DFT results

PBEsol run on pyrochlore Lu2Zr2O7 [Fd-3m] (remark: doubtful) finished: average distance d_avg from Lu to the 8 nearest atoms = 2.392 angstrom
revTPSS run on Sr2TiVO6 [P4/mmm] (remark: doubtful: the smearing may have much effect on the result) finished: magnetic moment = 0.10 μ_B/atom
r2SCAN run on PdNiSi2 [Pmc21], (010) surface, 11.7 Å film (remark: doubtful: it includes the strain energy of another functional's geometry) finished: surface energy per unit area = 1.85 J m-2
PET-MAD-S 1.6 (machine-learned potential) run on PtHgIn [P3m1], Ge_In (site 3 of 3), substituted fraction x = 1/12 finished: substitution energy = 0.54 eV
PBEsol run on ordered Hf0.5Zr0.5O2 [C2/m], Va_O^{0} (next to 3 Zr), 36 atoms per supercell, pure elements as reference finished: ΔE_f = 6.51 eV
PBEsol run on CaC2-I (1 1 0), 8.1 Å thick finished: ionization energy = 4.89 eV
PBE run on NaYBi [I4/mmm] finished: bulk modulus = 36 GPa
PBE+D4 run on InGa3Te2Se2 [P3m1], Ga_Se^{0} (site 2 of 2), supercell of 32 atoms (remark: doubtful: the moment doesn't fit the electron count, so bands are partly filled on this k-mesh) finished: M_tot per cell = 0.556 Bohr magnetons, highest spin magnetic moment among all atomic sites = 0.187 Bohr magnetons
r2SCAN run on BAs [P63/mmc], sheet, 2-layer-thick film finished: CBM depth below vacuum = 4.70 eV
PBE run on SiC [P3m1] finished: lattice parameter a = 3.100 angstrom, unit-cell parameter c = 12.68 angstrom
LAK run on double perovskite Sr2AlTaO6 [Fm-3m], neutral Al-on-Ta antisite, 40-atom cell finished: M_tot per cell = 1.983 Bohr magnetons, highest spin magnetic moment among all atomic sites = 0.209 Bohr magnetons
LDA run on rutile MoO2 [P42/mnm], (001) surface, 4.0 Å film (remark: doubtful) finished: smallest interatomic separation = 1.887 angstrom